1. Y4Ga2O (I4/mmm), neutral Ga vacancy, 35-atom cell, from the pure elements: DFT (r2SCAN) defect formation energy 2.63 eV
2. Li2ThTl2S4 (C2/m), Sb substituting for S (next to 1 Li), 1 in 16: r2SCAN+rVV10 net spin moment of the cell 1 μB, largest spin moment on one atom 0.370 μB
3. powellite (CaMoO$_{4}$), $\mathrm{Ru_{Mo}}$ center, 1-in-4 replacement: mBEEF net spin moment of the cell 2 μB, largest spin moment on one atom 1.082 μB
4. Mn$_{2}$CoO$_{6}$, $\mathrm{Fe_{Mn}}$ center in a sheet, 1-in-8 replacement: DFT (PBEsol) (remark: doubtful: the moment doesn't fit the electron count, so bands are partly filled on this k-mesh) net spin moment of the cell 20.74 μB, largest spin moment on one atom 2.451 μB
5. (110) Sc$_{5}$CoGa$_{4}$ surface (#123), 9.1-Å-thick slab: DFT (r2SCAN) work function 3.82 eV
6. K$_{2}$Sr$_{2}$STe$_{2}$ (#71): DFT (PBEsol) transverse speed of sound in a polycrystal 1.657 km/s, elastic Debye temperature 168.3 K
7. TaW$_{2}$SnS$_{8}$, free-standing 2D crystal: BLYP work function 5.54 eV
8. (010) Ag$_{2}$AsS$_{3}$ surface (#44), 5.7-Å-thick slab: hybrid DFT (HSE06) computed band gap 0.00 eV
9. D03 Fe$_{3}$Si, $\mathrm{Hf_{Fe}}$ center (next to 4 Fe and 4 Si), 1-in-24 replacement: DFT (r2SCAN) lattice constant a 5.699 Å, mean distance from the doped site to its 8 nearest neighbours 2.620 Å, change in volume per atom 4.211 %
10. K2TeS3 (P21/c): DFT (PBEsol) energy of formation -0.74 eV per atom
11. PtPd$_{9}$Sn$_{2}$ (#123): DFT (r2SCAN) lattice constant a 3.997 Å, lattice constant c 11.77 Å
12. Nb$_{2}$Se$_{8}$ICl (#1): rev-vdW-DF2 volume 25.4 Å³ per atom
13. Na2SnBr4 (Cmmm), Tl substituting for Sn, 1 in 4: r2SCAN+rVV10 substitution energy 0.50 eV
14. Y$_{2}$HfGa$_{2}$, (100) surface slab, ~14 Å thick, indexed on the ordered crystal's axes, outermost Ga replaced by Pb: mTASK density of states within about 0.2 eV of the Fermi level 0.756 states/eV per atom
15. Hf2Sn3S9Se (Cm), sheet, 2 layers: rev-vdW-DF2 electron affinity 5.57 eV
16. PdHF$_{6}$ (#12), $\mathrm{Pd_{i}}^{×}$ center, supercell of 32 atoms: rVV10 density of states within about 0.4 eV of the Fermi level 0.470 states/eV per atom
17. ScRuSi (P-62m), Sn substituting for Si (9-fold site), 1 in 9: DFT (PBEsol) density of states within about 0.4 eV of the Fermi level 0.334 states/eV per atom
18. Sc6Ru5Co (Immm), (001) surface, 13.4 Å film: hybrid DFT (HSE06) computed band gap 0.00 eV
19. (001) U$_{2}$RhC$_{2}$ surface (#139), 18.5-Å-thick slab: mBEEF density of states within about 0.2 eV of the Fermi level 1.422 states/eV per atom, spin polarisation near the Fermi level 81.39 %, largest spin moment on one atom 1.650 μB
20. (11-20) Nb$_{4}$B$_{2}$SnGe surface (#187), 6.5-Å-thick slab: r2SCAN+SOC (remark: doubtful: it includes the strain energy of another functional's geometry) surface energy 2.51 J/m²
21. ZnBr$_{2}$, $\mathrm{V_{Br}}^{×}$ center in a sheet, Zn-rich limit, 36-atom supercell: PET-OMat-S (machine-learned potential) defect formation energy 1.06 eV
22. SnGe2C (P-6m2), neutral Ge vacancy (next to 1 C), 32-atom cell: GAM (remark: doubtful: the moment doesn't fit the electron count, so bands are partly filled on this k-mesh) net spin moment of the cell 0.930 μB, largest spin moment on one atom 0.311 μB
23. BeHgZn3Te5 (Imm2, orthorhombic), (100) facet, t_film = 4.3 Å: DFT (r2SCAN) ionization potential 5.20 eV
24. Ir5ZnAl4 (P4/mmm): PET-OMat-S (machine-learned potential) (remark: without LO-TO splitting) top optical phonon 423 cm⁻¹